Simulation summary

| Crystal | Symmetry | Theory | Magnetic moment [μB per atom] | measured |
|---|---|---|---|---|
| Ca2CuCoN2 | Pmmm | r2SCAN meta-GGA | 0.00 | - |
| Ba<sub>2</sub>CaCo<sub>2</sub>O<sub>6</sub> (barium calcium cobalt oxide) | R-3m | r2SCAN+U | 0.00 | - |
| infinite-layer LaNiO<sub>2</sub> | - | r2SCAN meta-GGA | 0.00 | - |
| monoclinic VTe2 | C2/m | r2SCAN+rVV10 | 0.50 | - |
| Y<sub>3</sub>NiAlS<sub>7</sub> (yttrium nickel aluminum sulfide) | P6<sub>3</sub> | r2SCAN meta-GGA | 0.00 | - |
| cubic RbNiF3 | Pm-3m | r2SCAN+U | 0.00 | RbNiF3 (6H, P63/mmc): saturation moment per atom 0.152 μB |
| double perovskite Ca<sub>2</sub>FeO<sub>6</sub>Os | P2<sub>1</sub>/c | r2SCAN+U | 0.20 | - |
| CrS<sub>3</sub>Sb | Pnma | r2SCAN+rVV10 | 0.60 | - |